Calculated properties

crystal & space group & case & theory & remark & result \\
\hline
niobium disilicide & P6$_2$22 & P bound to the Si vacancy, P with 5 Nb and 7 Si neighbors & PBEsol on rescaled r2SCAN geometries & not checked against measurements & interstitial P–vacancy binding energy without zero-point correction (positive = attractive) 5.87 eV; zero-point-corrected vacancy binding energy E$_{bind}$ of interstitial P (ZPE from r2SCAN, positive when binding is favorable) 5.88 eV \\
Mo$_3$Al & Pm$\bar{3}$n & P bound to the Al vacancy, P in 12-fold Mo coordination & r²SCAN & not checked against measurements & interstitial P–vacancy binding energy without zero-point correction (positive = attractive) 7.95 eV; binding energy E$_b$ between the vacancy and the P interstitial (zero-point vibrations included, positive if binding is favourable) 7.98 eV \\
TiSi & Pnma & P trapped at a vacancy of Ti, P next to 2 Si and 6 Ti, one Si atom moved from its own site to a site of Ti & r2SCAN+rVV10 on rescaled r2SCAN geometries & not checked against measurements & interstitial P–vacancy binding energy without zero-point correction (positive = attractive) 2.90 eV; zero-point-corrected vacancy binding energy E$_{bind}$ of interstitial P (ZPE from r2SCAN, positive when binding is favorable) 2.91 eV \\
trimolybdenum silicide & Pm$\bar{3}$n & P bound to the Si vacancy, P in 12-fold Mo coordination & r²SCAN & not checked against measurements & interstitial P–vacancy binding energy without zero-point correction (positive = attractive) 8.55 eV; binding energy E$_b$ between the vacancy and the P interstitial (zero-point vibrations included, positive if binding is favourable) 8.58 eV \\